DFT results

Ir_i in amorphous Y₂Si₂O₇ (net charge +1, mean of the cells) was studied in r2SCAN meta-GGA (remark: a learned potential made the glass), where its Bader charge of Ir (at the transition state of migration) equals 0.45 e, its net spin moment (at the transition state of migration) equals 0.0 μB, its distance from Ir to its nearest atom (at the transition state of migration) equals 2.01 Å and its strain energy of the glass (at the transition state of migration) equals 3.05 eV.
Within r²SCAN on r²SCAN+rVV10 geometries, a surface Ir atom (bonded to 9 Ir, and to F of the adsorbate; level with the adsorbate-free surface's top heavy atom; Ir-Ir 2.69 to 2.75 Å, Ir-adsorbate F 1.94 Å) beside the adsorbed product of the step WF6 → WF5* + F* on clean Ir(111) (surface coverage 0.98 nm⁻²) (remark: the product may have lower forms) is found to have a Bader charge of Ir (ground state) of 0.33 e and a Bader charge of Ir (with the core hole, counting its charge) of 0.14 e.